Crystal, Space group, System, Theory, Remark, Result
zinc-blende ZnSe, F-43m, Cl on Se's site, DFT-HSE06, this method missed its lab check, maximum stable charge state 1 e; lower end of the stable charge-state range 0.00 e
wurtzite GaN, P63mc, O on N's site, r²SCAN with HSE06 band edges, this method missed its lab check, maximum stable charge state 1 e; lower end of the stable charge-state range 0.00 e
baddeleyite (zirconia), -, Cu substituting for Zr (Cu_Zr), DFT-HSE06, the carriers may be the host's own; a charge may not be stable; a further charge may be stable; this method missed its lab check, maximum stable charge state 3 e
gallium phosphide (GaP), -, Si interstitial defect (Si_i), DFT-HSE06, a lower state may be missing; a charge may not be stable; a further charge may be stable; this method missed its lab check, maximum stable charge state 2 e